| formula | symmetry | functional | result |
|---|---|---|---|
| WFe$_{2}$Ni$_{9}$ | No. 123 | r2SCAN | zz component of the W electric-field-gradient tensor in its principal axis system 3.11 ×10²¹ V/m²; electric field gradient asymmetry η at the tungsten nucleus 0.00; zz component of the Fe electric-field-gradient tensor in its principal axis system -0.20 ×10²¹ V/m²; electric field gradient asymmetry η at the iron nucleus 0.00 |
| Sc$_{2}$Se | No. 63 | r2SCAN | zz component of the Se electric-field-gradient tensor in its principal axis system -3.44 ×10²¹ V/m²; electric field gradient asymmetry η at the selenium nucleus 0.54 |
| Sc$_{3}$Pt$_{2}$Au$_{3}$ | No. 189 | r2SCAN | zz component of the Sc electric-field-gradient tensor in its principal axis system 3.16 ×10²¹ V/m²; electric field gradient asymmetry η at the scandium nucleus 0.23; absolute value of eQV_zz/h at the scandium nucleus 16.8 MHz; Sc NQR frequency ν$_{NQR}$ (highest line) 3.58 MHz |
| Ni$_{2}$AgAl$_{3}$ | No. 123 | r2SCAN | zz component of the Ni electric-field-gradient tensor in its principal axis system 0.49 ×10²¹ V/m²; electric field gradient asymmetry η at the nickel nucleus 0.00; absolute value of eQV_zz/h at the nickel nucleus 1.93 MHz; Ni NQR frequency ν$_{NQR}$ (highest line) 0.967 MHz; zz component of the Ag electric-field-gradient tensor in its principal axis system 2.30 ×10²¹ V/m²; electric field gradient asymmetry η at the silver nucleus 0.00 |
| LiTlSeO$_{4}$ | No. 173 | r2SCAN | zz component of the Se electric-field-gradient tensor in its principal axis system 0.31 ×10²¹ V/m²; electric field gradient asymmetry η at the selenium nucleus 0.00 |
| Bi2NiTcO6 | P21/c | r2SCAN+U | zz component of the Bi electric-field-gradient tensor in its principal axis system -12.6 ×10²¹ V/m²; electric field gradient asymmetry η at the bismuth nucleus 0.46; absolute value of eQV_zz/h at the bismuth nucleus 129 MHz; Bi NQR frequency ν$_{NQR}$ (highest line) 21.1 MHz; zz component of the Ni electric-field-gradient tensor in its principal axis system -1.24 ×10²¹ V/m²; electric field gradient asymmetry η at the nickel nucleus 0.37 |
| TiCoGa$_{2}$ | No. 63 | r2SCAN | zz component of the Ti electric-field-gradient tensor in its principal axis system -3.09 ×10²¹ V/m²; electric field gradient asymmetry η at the titanium nucleus 0.01; absolute value of eQV_zz/h at the titanium nucleus 18.4 MHz; Ti NQR frequency ν$_{NQR}$ (highest line) 3.95 MHz; zz component of the Co electric-field-gradient tensor in its principal axis system -2.20 ×10²¹ V/m²; electric field gradient asymmetry η at the cobalt nucleus 0.39 |
| PdCu$_{8}$ | No. 139 | r2SCAN | zz component of the Pd electric-field-gradient tensor in its principal axis system 0.54 ×10²¹ V/m²; electric field gradient asymmetry η at the palladium nucleus 0.00; absolute value of eQV_zz/h at the palladium nucleus 8.63 MHz; Pd NQR frequency ν$_{NQR}$ (highest line) 2.59 MHz |
| Eu(SO$_{4}$)Cl | No. 14 | r2SCAN | zz component of the S electric-field-gradient tensor in its principal axis system 1.72 ×10²¹ V/m²; electric field gradient asymmetry η at the sulfur nucleus 0.53; absolute value of eQV_zz/h at the sulfur nucleus 2.88 MHz; S NQR frequency ν$_{NQR}$ (highest line) 1.51 MHz; zz component of the Cl electric-field-gradient tensor in its principal axis system -4.82 ×10²¹ V/m²; electric field gradient asymmetry η at the chlorine nucleus 0.56 |
| Na$_{5}$Nd$_{4}$Si$_{4}$O$_{16}$F | No. 82 | r2SCAN | zz component of the Si electric-field-gradient tensor in its principal axis system 1.00 ×10²¹ V/m²; electric field gradient asymmetry η at the silicon nucleus 0.27; zz component of the F electric-field-gradient tensor in its principal axis system -3.09 ×10²¹ V/m²; electric field gradient asymmetry η at the fluorine nucleus 0.00 |
| NaTa(AsO$_{4}$)$_{2}$ | No. 12 | r2SCAN | zz component of the Na electric-field-gradient tensor in its principal axis system -1.49 ×10²¹ V/m²; electric field gradient asymmetry η at the sodium nucleus 0.34; absolute value of eQV_zz/h at the sodium nucleus 3.74 MHz; Na NQR frequency ν$_{NQR}$ (highest line) 1.90 MHz; zz component of the Ta electric-field-gradient tensor in its principal axis system -13.5 ×10²¹ V/m²; electric field gradient asymmetry η at the tantalum nucleus 0.71 |
| Hf$_{6}$RuBi$_{2}$ | No. 189 | r2SCAN | zz component of the Ru electric-field-gradient tensor in its principal axis system 18.5 ×10²¹ V/m²; electric field gradient asymmetry η at the ruthenium nucleus 0.00; absolute value of eQV_zz/h at the ruthenium nucleus 206 MHz; Ru NQR frequency ν$_{NQR}$ (highest line) 61.7 MHz; zz component of the Bi electric-field-gradient tensor in its principal axis system -5.94 ×10²¹ V/m²; electric field gradient asymmetry η at the bismuth nucleus 0.00 |
| TiIr$_{6}$Zn$_{5}$ | No. 65 | r2SCAN | zz component of the Ti electric-field-gradient tensor in its principal axis system -0.18 ×10²¹ V/m²; electric field gradient asymmetry η at the titanium nucleus 0.99; absolute value of eQV_zz/h at the titanium nucleus 1.08 MHz; Ti NQR frequency ν$_{NQR}$ (highest line) 0.207 MHz |
| MnNpBr6 | R-3 | r2SCAN+U | zz component of the Mn electric-field-gradient tensor in its principal axis system -0.151 ×10²¹ V/m²; electric field gradient asymmetry η at the manganese nucleus 0.00; absolute value of eQV_zz/h at the manganese nucleus 1.20 MHz; Mn NQR frequency ν$_{NQR}$ (highest line) 0.360 MHz; zz component of the Br electric-field-gradient tensor in its principal axis system 19.0 ×10²¹ V/m²; electric field gradient asymmetry η at the bromine nucleus 0.41 |
| Cu$_{3}$SiS$_{4}$ | No. 31 | r2SCAN | zz component of the Si electric-field-gradient tensor in its principal axis system -0.21 ×10²¹ V/m²; electric field gradient asymmetry η at the silicon nucleus 0.27 |
| LiBaP | No. 187 | r2SCAN+rVV10 | zz component of the Li electric-field-gradient tensor in its principal axis system 0.42 ×10²¹ V/m²; electric field gradient asymmetry η at the lithium nucleus 0.00; absolute value of eQV_zz/h at the lithium nucleus 0.407 MHz; Li NQR frequency ν$_{NQR}$ (highest line) 0.204 MHz; zz component of the Ba electric-field-gradient tensor in its principal axis system -11.7 ×10²¹ V/m²; electric field gradient asymmetry η at the barium nucleus 0.00 |
| Ba$_{2}$MgAs$_{2}$ | No. 14 | r2SCAN+rVV10 | zz component of the Mg electric-field-gradient tensor in its principal axis system -0.40 ×10²¹ V/m²; electric field gradient asymmetry η at the magnesium nucleus 0.50; absolute value of eQV_zz/h at the magnesium nucleus 1.95 MHz; Mg NQR frequency ν$_{NQR}$ (highest line) 0.558 MHz |
| C$_{21}$H$_{21}$ClO$_{3}$Sn | No. 146 | r2SCAN+rVV10 | zz component of the Cl electric-field-gradient tensor in its principal axis system 18.0 ×10²¹ V/m²; electric field gradient asymmetry η at the chlorine nucleus 0.00; absolute value of eQV_zz/h at the chlorine nucleus 35.6 MHz; Cl NQR frequency ν$_{NQR}$ (highest line) 17.8 MHz |
| ScNb$_{2}$Pt$_{9}$ | No. 123 | r2SCAN | zz component of the Sc electric-field-gradient tensor in its principal axis system 0.41 ×10²¹ V/m²; electric field gradient asymmetry η at the scandium nucleus 0.00; absolute value of eQV_zz/h at the scandium nucleus 2.17 MHz; Sc NQR frequency ν$_{NQR}$ (highest line) 0.465 MHz; zz component of the Nb electric-field-gradient tensor in its principal axis system 1.70 ×10²¹ V/m²; electric field gradient asymmetry η at the niobium nucleus 0.00 |
| C$_{16}$H$_{15}$ClN$_{2}$OS | No. 2 | r2SCAN+rVV10 | zz component of the O electric-field-gradient tensor in its principal axis system -15.1 ×10²¹ V/m²; electric field gradient asymmetry η at the oxygen nucleus 0.16; absolute value of eQV_zz/h at the oxygen nucleus 9.35 MHz; O NQR frequency ν$_{NQR}$ (highest line) 2.79 MHz; zz component of the S electric-field-gradient tensor in its principal axis system 20.1 ×10²¹ V/m²; electric field gradient asymmetry η at the sulfur nucleus 0.80 |
| CaEu$_{2}$SbO$_{6}$ | No. 14 | r2SCAN | zz component of the Ca electric-field-gradient tensor in its principal axis system -0.91 ×10²¹ V/m²; electric field gradient asymmetry η at the calcium nucleus 0.55; absolute value of eQV_zz/h at the calcium nucleus 0.896 MHz; Ca NQR frequency ν$_{NQR}$ (highest line) 0.186 MHz; zz component of the Sb electric-field-gradient tensor in its principal axis system -2.12 ×10²¹ V/m²; electric field gradient asymmetry η at the antimony nucleus 0.69 |
| GdPt$_{4}$In | No. 216 | r2SCAN | zz component of the Gd electric-field-gradient tensor in its principal axis system 0.00 ×10²¹ V/m²; zz component of the In electric-field-gradient tensor in its principal axis system 0.00 ×10²¹ V/m² |
| Na$_{2}$LiCdF$_{6}$ | No. 14 | r2SCAN | zz component of the Na electric-field-gradient tensor in its principal axis system -0.73 ×10²¹ V/m²; electric field gradient asymmetry η at the sodium nucleus 0.41; absolute value of eQV_zz/h at the sodium nucleus 1.84 MHz; Na NQR frequency ν$_{NQR}$ (highest line) 0.943 MHz; zz component of the Li electric-field-gradient tensor in its principal axis system -0.172 ×10²¹ V/m²; electric field gradient asymmetry η at the lithium nucleus 0.57 |
| FrBi(SeO4)2 | R-3 | r2SCAN | zz component of the Fr electric-field-gradient tensor in its principal axis system 16.1 ×10²¹ V/m²; electric field gradient asymmetry η at the francium nucleus 0.00; zz component of the Bi electric-field-gradient tensor in its principal axis system -2.34 ×10²¹ V/m²; electric field gradient asymmetry η at the bismuth nucleus 0.00; absolute value of eQV_zz/h at the bismuth nucleus 23.9 MHz; Bi NQR frequency ν$_{NQR}$ (highest line) 3.98 MHz |